{"compound": "tetragonal LaIr2GeSi (100)", "space_group": "I4mm, tetragonal", "system": "4.1 Å thick film", "method": "vdW-DF3-opt2", "remark": "doubtful", "work function Φ [eV]": 4.32}
{"compound": "orthorhombic Ta2NbW9", "space_group": "Immm, orthorhombic", "method": "PET-MAD-S 1.6 (machine-learned potential)", "bulk modulus K [GPa]": 208}
{"compound": "tetragonal La14InAl", "space_group": "P4/mmm, tetragonal", "system": "neutral oxygen interstitial, simulation box of 32 atoms", "method": "DFT-HSE06", "D(E) averaged from about 0.4 eV below to about 0.4 eV above EF [states/eV per atom]": 1.034}
{"compound": "CuAl5", "space_group": "P4/mmm", "system": "(101) surface, 8.2 Å film", "method": "DFT-r2SCAN", "work function Φ [eV]": 3.91}
{"compound": "ZrPd2Ag", "space_group": "P4/mmm", "system": "(110) surface, 4.8 Å film", "method": "DFT-HSE06", "theoretical energy gap [eV]": 0.00}
{"compound": "cubic MnTiF6 (001)", "space_group": "Fm-3m, cubic", "system": "7.9 Å thick film", "method": "r2SCAN+rVV10", "ionization energy [eV]": 7.04}
{"compound": "hexagonal Hf3PdCoCuAl3", "space_group": "P-6, hexagonal", "method": "DFT-r2SCAN", "atomic volume [Å^3/atom]": 16.1}
{"compound": "orthorhombic WReS4", "space_group": "Pmmn, orthorhombic", "system": "nanosheet, layer number N = 1", "method": "vdW-DF3-opt2", "cleavage energy [J/m^2]": 0.43}
{"compound": "monoclinic WMoS2Te2", "space_group": "P2/m, monoclinic", "system": "nanosheet, 3L", "method": "rVV10", "cleavage energy [J/m^2]": 0.49}
{"compound": "monoclinic LiTlCl4", "space_group": "C2/m, monoclinic", "method": "r2SCAN+D4", "theoretical widest band gap in the vicinity of the Fermi level [eV]": 2.470, "theoretical gap between the highest occupied and lowest unoccupied levels [eV]": 2.470}
{"compound": "orthorhombic Ag2S", "space_group": "Cmcm, orthorhombic", "method": "DFT-HSE06", "remark": "doubtful: it relaxed to a cell whose proportions differ from the given one's by over 8%", "theoretical widest band gap in the vicinity of the Fermi level [eV]": 1.923, "theoretical gap between the highest occupied and lowest unoccupied levels [eV]": 1.923, "experimental value": "Ag2S (low-temperature monoclinic, P21/c): band gap 1.0 eV (298 K)"}
{"compound": "monoclinic CdZn5SSe5", "space_group": "Cm, monoclinic", "system": "neutral selenium vacancy (site 2 of 5), simulation box of 36 atoms", "method": "DFT-HSE06", "average outward relaxation of the first-neighbor shell around the defect [angstrom]": -0.141, "maximum displacement of a host atom from its unrelaxed position [angstrom]": 0.884}
{"compound": "tetragonal Nb2Co2In (100)", "space_group": "P4/mbm, tetragonal", "system": "3.5 Å thick film", "method": "r2SCAN+SOC", "specific surface energy [J/m^2]": 2.07}
{"compound": "orthorhombic Ca3Zn3Cd", "space_group": "Imm2, orthorhombic", "method": "BEEF-vdW", "D(E) averaged from about 0.4 eV below to about 0.4 eV above EF [states/eV per atom]": 0.711, "enthalpy of mixing ΔH_mix from the Immm end members Ca3Zn4 and Ca3Cd4 [meV per atom]": 16.78}
{"compound": "monoclinic HfSn3S6Se2", "space_group": "C2/m, monoclinic", "system": "neutral sulfur antisite on the selenium site, 24 atoms per supercell, pure elements as reference", "method": "DFT-r2SCAN", "formation energy E_f [eV]": -0.24}
{"compound": "YZn3", "system": "(001)-cut slab, roughly 10 angstroms thick", "method": "DFT-PBEsol", "a [angstrom]": 4.309, "unit-cell parameter b [angstrom]": 6.566, "⟨dNN⟩ [angstrom]": 2.603, "vertical distance between the top and bottom atoms [angstrom]": 8.004}
{"compound": "tetragonal Ti2TaNi (110)", "space_group": "P4/mmm, tetragonal", "system": "4.2 Å thick film", "method": "MACE-MPA-0 (machine-learned potential)", "specific surface energy [J/m^2]": 1.87}
{"compound": "BaAg2GeSe2S2", "space_group": "Fmm2", "method": "DFT (LDA)", "remark": "doubtful: it includes the strain energy of another functional's geometry", "heat of formation [eV atom⁻¹]": -0.74}
{"compound": "hexagonal Zr6AlAs2 (10-10)", "space_group": "P-62m, hexagonal", "system": "19.0 Å thick film", "method": "DFT-r2SCAN", "work function Φ [eV]": 3.46}
{"compound": "orthorhombic Ti4In (010)", "space_group": "Immm, orthorhombic", "system": "7.8 Å thick film", "method": "DFT-HSE06", "remark": "doubtful: it includes the strain energy of another functional's geometry", "specific surface energy [J/m^2]": 1.98}
{"compound": "tetragonal TiNi4", "space_group": "I4/m, tetragonal", "method": "DFT-HSE06", "elastic stiffness coefficient c33 [GPa]": 250.8, "elastic stiffness coefficient c44 [GPa]": 100.3, "νH": 0.360, "longitudinal sound velocity vl (polycrystalline) [km/s]": 5.885, "isotropic aggregate VS [km/s]": 2.749, "Debye temperature from elastic wave velocities [K]": 411.0}
{"compound": "ZrTi2Sn2Se10", "system": "neutral selenium vacancy (next to 1 Sn and 2 Ti) in a sheet, simulation box of 30 atoms", "method": "BEEF-vdW", "E_vac − E_CBM [eV]": 5.41}
{"compound": "monoclinic BeAs2 (100)", "space_group": "P21/c, monoclinic", "system": "8.4 Å thick film", "method": "DFT-HSE06", "E_vac − E_CBM [eV]": 3.68}
{"compound": "trigonal Zr3S3Se2Te", "space_group": "P3m1, trigonal", "system": "tantalum on the zirconium site (next to 6 S), 1/12 substitution", "method": "HSE06+D3(BJ)", "substitutional energy [eV]": 2.61}
{"compound": "Ti2NbCo", "system": "(110)-cut slab, with a thickness of about 8 Å, orientation given in the ordered crystal's own axes", "method": "DFT-PBEsol", "work function Φ [eV]": 4.19}
{"compound": "Ta2MoFe", "space_group": "Fm-3m", "system": "(110) surface, 4.4 Å film", "method": "DFT-PBEsol", "D(E) averaged from about 0.2 eV below to about 0.2 eV above EF [states/eV per atom]": 1.082}
{"compound": "VPt3", "space_group": "Pm-3m", "method": "DFT-HSE06", "theoretical energy gap [eV]": 0.00}
{"compound": "tetragonal HfPd2In (110)", "space_group": "P4/mmm, tetragonal", "system": "4.7 Å thick film", "method": "DFT-HSE06", "remark": "doubtful: it includes the strain energy of another functional's geometry", "specific surface energy [J/m^2]": 1.19}
{"compound": "tetragonal VIr2 (101)", "space_group": "I41/amd, tetragonal", "system": "7.4 Å thick film", "method": "MACE-MPA-0 (machine-learned potential)", "specific surface energy [J/m^2]": 2.95}
{"compound": "monoclinic Zn3Ta2O8", "space_group": "C2/c, monoclinic", "system": "sulfur on the oxygen site (site 4 of 4), 1/16 substitution", "method": "r2SCAN+D3(BJ)-ATM", "substitutional energy [eV]": 2.81}
{"compound": "rhombohedral RbK4CuSb2", "space_group": "R-3m, rhombohedral", "system": "neutral rubidium vacancy, 32 atoms per supercell, pure elements as reference", "method": "DFT-r2SCAN", "formation energy E_f [eV]": 0.89}
{"compound": "tetragonal YB2C2 (101)", "space_group": "I4/mcm, tetragonal", "system": "6.4 Å thick film", "method": "optB86b-vdW", "theoretical energy gap [eV]": 0.00, "experimental value": "bulk YB2C2 (phase not stated): band gap 0 eV (a metal, no gap)"}